First-principles data

Within r2SCAN+U, Li3CrV4O8 (space group C2/m) is found to have a site moments (Cr) of 2.42 μB.
K2NiBr6 (space group Fm-3m) was studied in r2SCAN+U+rVV10, where its site moments (Ni) equals 1.05 μB and its site moments (Br) equals -0.12 μB.
Within r2SCAN+rVV10, Hg2InF8 (space group C2/m) is found to have a site moments (Hg) of 0.17 μB.
Within r2SCAN meta-GGA, Na4Pu3ZrS8 (space group R-3m) is found to have a site moments (Pu) of 4.85 μB and a site moments (Zr) of 0.21 μB.
Within r2SCAN meta-GGA, CrPt5As (space group P4/mmm) is found to have a site moments (Cr) of 3.30 μB.
Within r2SCAN meta-GGA, monoclinic red prussiate of potash is found to have a site moments (Fe) of 0.88 μB.
Within r2SCAN meta-GGA, La6AuSn2 (space group P-62m) is found to have a site moments (Au) of -0.05 μB and a site moments (Sn) of -0.07 μB.
Within r2SCAN meta-GGA, Sr4IrBi (space group C2/c) is found to have a site moments (Ir) of 0.06 μB.
Within r2SCAN meta-GGA, Np(SO4)2 (space group C2/m) is found to have a site moments (Np) of 2.70 μB.
Within r2SCAN meta-GGA, ZrTiFe4 (space group P-3m1) is found to have a site moments (Zr) of -0.65 μB and a site moments (Ti) of -1.10 μB.
RuI2Cl2 (space group Cmmm) was studied in r2SCAN+rVV10, where its site moments (Ru) equals 0.58 μB.
Within r2SCAN meta-GGA, Ba2AcNpN4 (space group P2/m) is found to have a site moments (Np) of 1.68 μB.